Calculated properties

We ran GGA-PBEsol on a neutral barium vacancy (V_Ba) in BaBi2Mg2 [I4/mmm, tetragonal] (vs. pure elements, 45 atoms/cell) (remark: doubtful) and found that its defect formation enthalpy ΔHf is 2.8 eV.
We ran GGA-PBEsol on a neutral selenium vacancy (V_Se) (4-fold site) in a sheet of HSe2Y (vs. pure elements, 32 atoms/cell) and found that its defect formation enthalpy ΔHf is 4.3 eV.
We ran BLYP on a neutral Bi vacancy (5-fold site) in Hf2GaBi3 [P-4m2] (24-atom cell, from the pure elements) (remark: doubtful: it includes the strain energy of another functional's geometry) and found that its defect formation enthalpy ΔHf is 1.5 eV.
We ran r2SCAN+D3(BJ) on a neutral zinc interstitial (Zn_i) in HgMgS3Zn [P3m1, trigonal] (vs. pure elements, 48 atoms/cell) and found that its defect formation enthalpy ΔHf is 1.2 eV.
We ran MACE-MPA-0 (machine-learned potential) on a neutral O vacancy (5-fold site) in Ba2AgSbO6 [I4/m] (50-atom cell, from the pure elements) and found that its defect formation enthalpy ΔHf is 0.8 eV.
When a neutral Si vacancy (site 2 of 2) in SnGe5Si2 [Pm] (32-atom cell, from the pure elements) is calculated with r²SCAN, the defect formation enthalpy ΔHf is 1.9 eV.
When a neutral selenium antisite on the sulfur site (Se_S) (site 1 of 2) in Cd8S3Se3Te2 [Pm, monoclinic] (vs. pure elements, 32 atoms/cell) is calculated with vdW-DF2 (remark: doubtful: it includes the strain energy of another functional's geometry), the defect formation enthalpy ΔHf is 0.5 eV.
We ran TM on a neutral thallium vacancy (V_Tl) in CuF3Tl [I4/mcm, tetragonal] (vs. pure elements, 30 atoms/cell) (remark: doubtful: it includes the strain energy of another functional's geometry) and found that its defect formation enthalpy ΔHf is 2.9 eV.
When a neutral potassium antisite on the cesium site (K_Cs) in CdCsKSn [Amm2, orthorhombic] (vs. pure elements, 32 atoms/cell) is calculated with r²SCAN, the defect formation enthalpy ΔHf is 0.0 eV.
When a neutral C interstitial in MgY8S4 [C2/m] (26-atom cell, from the pure elements) is calculated with DFT-LDA (remark: doubtful: it includes the strain energy of another functional's geometry), the defect formation enthalpy ΔHf is -0.9 eV.
We ran HSE on a neutral lead vacancy (V_Pb) in Br5Pb2Rb [I4/mcm, tetragonal] (vs. pure elements, 32 atoms/cell) (remark: doubtful: it includes the strain energy of another functional's geometry) and found that its defect formation enthalpy ΔHf is 3.9 eV.
We ran PET-OMAD-S (machine-learned potential) on neutral nitrogen at an interstitial site (N_i) in ordered Sr0.75Ca0.25Al2 [P3m1, trigonal] (vs. pure elements, 36 atoms/cell) and found that its defect formation enthalpy ΔHf is -1.0 eV.
We ran r²SCAN on neutral copper at an interstitial site (Cu_i) in BeCdS4Zn2 [R3m, rhombohedral] (vs. pure elements, 32 atoms/cell) and found that its defect formation enthalpy ΔHf is 2.8 eV.
When a neutral gallium vacancy (V_Ga) in As3BGa2 [I-4m2, tetragonal] (vs. pure elements, 54 atoms/cell) is calculated with PET-OMat-S (machine-learned potential), the defect formation enthalpy ΔHf is 1.9 eV.
We ran PET-OMAD-S (machine-learned potential) on a neutral Ge vacancy (next to 1 Ge, 1 Si and 2 Sn) in Sn3Ge3Si4 [Cm] (30-atom cell, from the pure elements) and found that its defect formation enthalpy ΔHf is 1.6 eV.
We ran PET-MAD-S 1.6 (machine-learned potential) on a neutral N vacancy (site 3 of 7) in Sc3In3AlN7 [R3m] (42-atom cell, from the pure elements) and found that its defect formation enthalpy ΔHf is 4.3 eV.
When a neutral Ge-on-Al antisite (next to 11 Al and 1 Ge) in Al8Ge [I4/mmm] (27-atom cell, Ge-rich) is calculated with MS2 (remark: doubtful: it includes the strain energy of another functional's geometry), the defect formation enthalpy ΔHf is 0.3 eV.
We ran SCAN+rVV10 on a neutral iron vacancy (V_Fe) in Fe3Sn7 [Im-3m, cubic] (Sn-rich environment, 40 atoms per supercell) (remark: doubtful: it includes the strain energy of another functional's geometry) and found that its defect formation enthalpy ΔHf is 0.3 eV.
When a neutral sodium interstitial (Na_i) in Br6LaNaSr [P3, trigonal] (vs. pure elements, 27 atoms/cell) is calculated with GGA-PBEsol, the defect formation enthalpy ΔHf is 0.6 eV.
We ran MACE-MPA-0 (machine-learned potential) on a neutral Y-on-Al antisite in MgYScAl [F-43m] (32-atom cell, from the pure elements) and found that its defect formation enthalpy ΔHf is 2.2 eV.
We ran GGA-PBEsol on neutral copper at an interstitial site (Cu_i) in LaMnO6Sb [P312, trigonal] (vs. pure elements, 27 atoms/cell) and found that its defect formation enthalpy ΔHf is 1.7 eV.
When a neutral aluminum vacancy (V_Al) in AlAu3Mn2 [P4mm, tetragonal] (vs. pure elements, 24 atoms/cell) is calculated with r²SCAN, the defect formation enthalpy ΔHf is 0.7 eV.
When a neutral C vacancy (next to 3 Si and 1 W) in WSi2C3 [P3m1] (24-atom cell, from the pure elements) is calculated with HSE (remark: doubtful: it includes the strain energy of another functional's geometry), the defect formation enthalpy ΔHf is 2.1 eV.
When a neutral antimony antisite on the phosphorus site (Sb_P) (site 3 of 3) in AlGaPSb [Pm, monoclinic] (vs. pure elements, 24 atoms/cell) is calculated with GAM, the defect formation enthalpy ΔHf is 0.8 eV.
When a neutral zirconium antisite on the hafnium site (Zr_Hf) in C4HfMoZr2 [R3m, rhombohedral] (vs. pure elements, 32 atoms/cell) is calculated with r²SCAN (remark: doubtful: the cells may differ in a second way, such as a distortion that only some of them made, so their differences needn't come from the stated change), the defect formation enthalpy ΔHf is 0.0 eV.
When a neutral O vacancy (site 3 of 4) in MgNiP2O7 [C2] (33-atom cell, from the pure elements) is calculated with r2SCAN-L (remark: doubtful: it includes the strain energy of another functional's geometry), the defect formation enthalpy ΔHf is 4.0 eV.
We ran MS-B86bl on a neutral Al-on-Sc antisite in Sc2Ga2Al [P4/mbm] (30-atom cell, from the pure elements) (remark: doubtful: it includes the strain energy of another functional's geometry) and found that its defect formation enthalpy ΔHf is 1.8 eV.
When a neutral nitrogen vacancy (V_N) (next to 3 In and 3 Y) in In2N6Sc3Y [P-3m1, trigonal] (vs. pure elements, 36 atoms/cell) is calculated with GGA-PBEsol, the defect formation enthalpy ΔHf is 2.5 eV.
We ran HSE on a neutral rhodium antisite on the titanium site (Rh_Ti) (next to 4 Pd, 1 Rh and 9 Ti) in PdRhTi4 [P4/mmm, tetragonal] (vs. pure elements, 54 atoms/cell) (remark: doubtful: it includes the strain energy of another functional's geometry) and found that its defect formation enthalpy ΔHf is -0.4 eV.
We ran PET-OMat-S (machine-learned potential) on a neutral H interstitial in TaCo6Al [P-6m2] (24-atom cell, from the pure elements) and found that its defect formation enthalpy ΔHf is -0.2 eV.
We ran PET-OMAD-S (machine-learned potential) on neutral boron at an interstitial site (B_i) in GeTe2Y3 [P-3m1, trigonal] (vs. pure elements, 24 atoms/cell) and found that its defect formation enthalpy ΔHf is 2.8 eV.
When a neutral cobalt antisite on the titanium site (Co_Ti) in Co2CrTi [P4/mmm, tetragonal] (vs. pure elements, 32 atoms/cell) is calculated with r2SCAN+rVV10 (remark: doubtful), the defect formation enthalpy ΔHf is 1.4 eV.